Computed values

A neutral vacant manganese site in Al5Mn in P-62m (supercell size: 36 atoms) was studied in BEEF-vdW (remark: doubtful: the moment doesn't fit the electron count, so bands are partly filled on this k-mesh), where its total spin moment per cell equals 1.266 μ_B and its maximum local spin moment equals 1.214 μ_B.
Within DFT-HSE06, Mo2WGe6 (010) in Immm (4.1-Å-thick slab) is found to have a theoretical Eg of 0.00 eV.